| crystal | system | method | remark | integrated s spin density within the atom's PAW sphere [electrons] |
|---|---|---|---|---|
| amorphous InGaZnO4 of low density (5.24 g/cm³) | H atom (neighbours Ga at 1.65 Å (which has 3 O), Zn at 1.94 Å (3 O); nearest O at 2.58 and 2.74 Å) at an O vacancy holding one H (charge 0; as H on metal; the missing O was bonded to 1 In, 1 Ga and 1 Zn; nearest metals Ga at 1.9 Å, Zn at 2.3 Å, In at 2.3 Å, Zn at 2.7 Å and In at 3.2 Å) | r2SCAN meta-GGA | a learned potential made the glass; it may ionize in a larger cell; this form is never the stable one in HSE06 | 0.010 |